Computed values

formula  symmetry  case  theory  remark  result
single gold adatom on suspended monolayer TaS<sub>2</sub> (1H polytype) without defects  -  -  rev-vdW-DF2  the same calculation in r2SCAN+rVV10 missed its lab check  binding strength at the deepest site, measured from the isolated atom (positive if bound) 1.77 eV; energy at the penetration transition state, referenced to the free atom 1.56 eV; energy of the Au atom at its global minimum site, bulk Au as reference 1.60 eV; saddle-point energy for Au permeation through the sheet, relative to bulk Au 4.93 eV
the reaction CH2CHCHC* + O* → CHCHCHC* + OH* on Ru(10-11)  -  -  r2SCAN+rVV10//rev-vdW-DF2  the same calculation in rev-vdW-DF2 missed its lab check; a lower path, on which other bonds change too, may exist  barrier height from the separately adsorbed reactants 1.64 eV
S at the fcc Ag Σ5 (310)[001] symmetric tilt GB  -  one segregated atom for every 1.07 nm² of boundary  PBEsol  only its sign in r2SCAN was checked against measurements  solute-induced change in the work of separation per solute atom in the Rice-Wang model, lowest-energy site on either fracture surface (negative = embrittling) -0.92 eV
Cl-atom loss on electron ionization of gaseous ZrCl<sub>2</sub> (products: ZrCl⁺ + Cl + 2 e⁻)  -  -  r2SCAN-D4//ωB97X-D3(BJ)  not checked against measurements  0 K thermochemical threshold energy 11.95 eV
gas-phase reaction Ga(dmap)3 → Ga(dmap)2 + dmap  -  dmap: 1-dimethylamino-2-propoxo  a collision-limit estimate on PBE0-D3(BJ)  not checked against measurements  log10 of an upper bound on the high-pressure rate constant in s⁻¹ at 200 °C -19.1; log10 of an upper bound on the high-pressure rate constant in s⁻¹ at 300 °C -12.0; log10 of an upper bound on the high-pressure rate constant in s⁻¹ at 400 °C -6.9
amorphous TiO<sub>2</sub> film surface with an areal OH density of 4.1/nm²  -  reaction O-H* + MoO2Cl2 → O-MoO2Cl* + HCl at a full inhibitor layer of acetic acid (bound by AcOH + OH* → C2H3O2* + H2O; 4.1 per nm²), less one molecule per cell,, 1.46 nm² supercell, gas pressure 10 Pa  transition-state theory on r2SCAN+rVV10  not checked against measurements; one patch of a glass that a learned potential made; with estimated vibrations  Arrhenius activation energy E<sub>a</sub> with the adsorbed state as initial state, T = 400 °C 0.75 eV; log10 of the first-order pre-exponential factor for reaction of the adsorbed species in s⁻¹ at 400 °C 13.2; log10 of the forward rate constant from the adsorbed state (s⁻¹) at 400 °C 7.6; log10 k<sub>r</sub> (reverse reaction, k<sub>r</sub> in s⁻¹) at 400 °C 9.5; log10 of the reactive sticking coefficient at 400 °C -2.9
Si(111), with one H on each top Si atom  -  ordered monolayer of the alkyne C12H5F17 (Si-H* + R-C≡CH → Si-CH=CHR*, R = 1H,1H,2H,2H-perfluorodecyl), 2.61 molecules per nm², 1 per cell  BEEF-vdW on rev-vdW-DF2 geometries  this kind of calculation missed its lab check; such changes were mostly too negative  coating-induced vacuum level shift without band bending 0.66 eV
gaseous Pt(CO)2(SMe2)  -  name: dicarbonyl(dimethyl sulfide)platinum  ωB97M-V without VV10//ωB97X-D3(BJ)  -  permanent dipole moment 4.91 D
F-atom loss on electron ionization of gaseous BF<sub>2</sub>Cl (products: BFCl⁺ + F + 2 e⁻)  -  -  ωB97M-V//ωB97X-D3(BJ)  not checked against measurements  0 K thermochemical threshold energy 15.00 eV
o-phase Hf<sub>0.5</sub>Zr<sub>0.5</sub>O<sub>2</sub>(100) on an amorphous Al<sub>2</sub>O<sub>3</sub> layer  -  Al atom (bonded to 1 H at 1.69 Å and 4 O at 1.84 to 1.92 Å; bonded to the added H; 3.6 Å into the amorphous Al2O3 from the interface) at interstitial H (charge -1; 2.3 Å into the amorphous Al2O3 from the interface) in a stack  PBEsol ΔSCF on HSE06 geometries  atoms' shifts narrowly missed their lab check; one small model of the interface; the alloy is an ordered stand-in; includes a wider rearrangement of the stack; atoms move off their sites; the frozen core made Al's shifts 12% off in test molecules  Al 2p CLS vs. the same atom with the defect absent -0.49 eV; ΔE<sub>B</sub>^initial(Al 2p) vs. the same atom without the defect -0.29 eV; final-state contribution to the Al 2p core-level shift relative to the same atom without the defect -0.20 eV
InGaZnO<sub>4</sub> (indium gallium zinc oxide)  P2/m, monoclinic  pair made of a Hf substitutional on In and a native O interstitial, Ga and Zn ordered in rows, charge -1, on the O site with 1 Zn at 1.98 Å and 3 In at 2.15 to 2.17 Å and the In site with 6 O at 2.15 to 2.21 Å, atom: O with 1 Hf at 2.04 Å, 2 Zn at 2.04 to 2.58 Å, 1 In at 2.06 Å and 4 O at 2.40 to 2.55 Å, part of the defect  r2SCAN ΔSCF  such values missed their lab check  O 1s core-level shift with respect to the site-averaged pristine bulk value -1.81 eV; initial-state O 1s binding-energy shift with respect to the O site average in the pristine crystal -1.75 eV; ΔE<sub>B</sub>(O 1s) due to final-state effects (vs. site-averaged O in the pristine host) -0.06 eV
α-cristobalite SiO<sub>2</sub>(101) surface with 4.9 single silanols/nm²  -  etch step (*O)3SiF + NH3(g) → (*O)2SiF(NH2) + *OH (NH3 breaking the Si-O back bond), lateral cell size: 1.63 nm²  rev-vdW-DF2//r2SCAN+rVV10  not checked against measurements  energy of adsorption before reaction (negative = favourable) -0.79 eV; ΔE<sub>rxn</sub> from isolated reactants to product 0.27 eV; product energy relative to the separated reactants at the best site found 0.16 eV
MoCl4 adsorbed on Si-terminated Mo5Si3(110)  -  -  rev-vdW-DF2  a bond is so stretched that an adsorbate may be little more than its pieces; some starts fell apart, so it may be short-lived  adsorption-induced change in zero-point energy 0.04 eV; net atoms-in-molecules (AIM) charge of the adsorbate -1.34 e; ΔΦ (after minus before adsorption) at one adsorbate per 1.01 nm² 0.52 eV; highest harmonic vibrational frequency of the adsorbate 344 1/cm
HfO<sub>2</sub>(-111) (monoclinic, clean surface)  -  surface Hf atom (bonded to 6 O, and to N of the adsorbate; 0.8 Å below the adsorbate-free surface's top heavy atom; one of 2 alike) beside intact adsorbed HfCp(NMe2)3, coverage 0.76 × 10¹⁴ cm⁻²  r2SCAN+rVV10  -  length of the shortest hafnium–oxygen bond 2.08 Å; length of the longest hafnium–oxygen bond 2.25 Å; Hf–N(ads) bond length 2.29 Å
gas-phase reaction NiCl2(py) → NiCl2 + pyridine  -  py: pyridine  a collision-limit estimate on ωB97M-V//PBE0-D3(BJ)  not checked against measurements  log10 of an upper bound on the high-pressure rate constant in s⁻¹ at 200 °C 2.5; log10 of an upper bound on the high-pressure rate constant in s⁻¹ at 300 °C 5.1; log10 of an upper bound on the high-pressure rate constant in s⁻¹ at 400 °C 6.9
tetragonal SnO<sub>2</sub> (P42/mnm) with 6.25% of the Sn atoms replaced by As (1.7×10²¹ cm⁻³)  -  periodic neutral impurities, r2SCAN lattice of the undoped host, spin-orbit coupling neglected  TASK on r2SCAN geometries  the same calculation in HSE06 missed its lab check; the Fermi level is uncertain  E<sub>F</sub> − E<sub>VBM</sub> 3.298 eV; shift of the absorption edge to higher energy 0.882 eV
the reaction CH3OH* + Cl* → CH3O* + HCl* on Ir(111) precovered with 7.8 Cl per nm²  -  1.03 nm² cell  harmonic transition-state theory on r2SCAN+rVV10//rev-vdW-DF2  the same calculation in rev-vdW-DF2 missed its lab check on clean surfaces' barriers; the layer rearranges into a higher form than its reference, and a lower one may exist; the barrier may be too high, as the path starts above the reactants' lowest state; the search may have missed a lower arrangement of the layer  log10 of the forward rate constant in s⁻¹ at 200 °C, per site at unit coverages -1.1; log10 of the forward rate constant in s⁻¹ at 300 °C, per site at unit coverages 1.4; log10 of the forward rate constant in s⁻¹ at 400 °C, per site at unit coverages 3.1; log10 k<sub>b</sub> (s⁻¹ per site, unit coverages) at 300 °C 9.2
bare (001) surface of C54-TiSi<sub>2</sub>  -  N atom (bonded to 2 C and Si, and to Ti of the surface) of intact adsorbed SiMe2(NMe2)2, coverage 0.64 × 10¹⁴ cm⁻²  RPBE ΔSCF on r2SCAN+rVV10 geometries  not checked against measurements; the thin slab distorts; the surface is metastable, as it has a lower form; the hole is probably overscreened in this small cell  binding-energy shift ΔE<sub>B</sub> of the N 1s level from that of N bound to 2 C and Si in gaseous (CH3)2Si[N(CH3)2]2 after addition of the adsorbate-free surface's work function φ -0.03 eV
TaC (tantalum carbide)  Fm-3m, cubic  O at a vacancy trap on the C sublattice, O neighboring 6 Ta, incl. C vacancy formation, μ_O from O<sub>2</sub>(g), μ_C from pure C  PBEsol on rescaled r2SCAN geometries  not checked against measurements  solution energy E<sub>sol</sub> excluding zero-point energy -2.33 eV; solution energy including r2SCAN zero-point energy -2.32 eV
(001)-oriented SrRuO<sub>3</sub>/P4mm-KNbO<sub>3</sub>/SrRuO<sub>3</sub> heterostructure with RuO<sub>2</sub>-terminated electrodes under short-circuit boundary conditions  -  17 cation planes thick, ending in KO, cubic perovskite SrRuO3 strained to fit the film, abrupt single-domain model, planes counted from the interface that the polarization points away from  r2SCAN+rVV10  not checked against measurements  average Bader charge of the cations in cation plane 13 0.83 e; average Bader charge of the cations in cation plane 14 2.86 e; average Bader charge of the cations in cation plane 15 0.83 e; average Bader charge of the cations in cation plane 16 2.84 e; average Bader charge of the cations in cation plane 17 0.84 e
Al2O3 on 4H-SiC(0001)  -  O atom (bonded to 1 Si at 1.67 Å and 3 Al at 1.94 to 2.19 Å; 0.8 Å into the amorphous Al2O3 from the interface at the Si face (0001) of 4H-SiC) in a stack  PBEsol ΔSCF on HSE06 geometries  atoms' shifts narrowly missed their lab check; one small model of the interface  O 1s core-electron binding energy shift (ΔCEBE), with the a-Al<sub>2</sub>O<sub>3</sub> interior average set to zero -0.28 eV; initial-state contribution to the O 1s core-level shift relative to the mean line inside the amorphous Al<sub>2</sub>O<sub>3</sub> 0.25 eV; electronic relaxation contribution to the O 1s BE shift from the average over interior oxygen atoms of the amorphous Al<sub>2</sub>O<sub>3</sub> -0.53 eV
GaAl<sub>7</sub>N<sub>8</sub> (gallium aluminum nitride)  Cm, monoclinic  Cr substitutional on Al, ordered alloy, Wyckoff position 4b coordinated by 4 N atoms at 1.89 Å on average, in the growth limit that minimizes the defect formation energy, with Cr and Al chemical potentials of -0.46 and -1.97 eV referenced to the pure elements  r2SCAN with HSE06 band edges  an unsure finite-size correction; not checked against measurements  charge-state +3 formation energy (E<sub>F</sub> at the VB maximum) -1.79 eV
surface step CH<sub>3</sub>CH<sub>2</sub>OH* + Cl* → CH<sub>3</sub>CH<sub>2</sub>O* + HCl* on the (110) face of molybdenum  -  -  harmonic transition-state theory on RPBE//rev-vdW-DF2  -  log10 of the forward rate constant in s⁻¹ at 200 °C, per site at unit coverages -0.7; log10 of the forward rate constant in s⁻¹ at 300 °C, per site at unit coverages 1.8; log10 of the forward rate constant in s⁻¹ at 400 °C, per site at unit coverages 3.5; log10 k<sub>b</sub> (s⁻¹ per site, unit coverages) at 300 °C 7.1
tetragonal ZrO<sub>2</sub>  -  Ce substitutional on Zr  DD-RSH-CAM  -  distance between Ce and its nearest neighbor O in the +2 charge state 2.15 Å; Δr(Ce) from the lattice site, q = +2 0.07 Å; distance between Ce and its nearest neighbor O in the 0 charge state 2.19 Å; Δr(Ce) from the lattice site, q = 0 0.00 Å; distance between Ce and its nearest neighbor O in the -1 charge state 2.31 Å; Δr(Ce) from the lattice site, q = -1 0.00 Å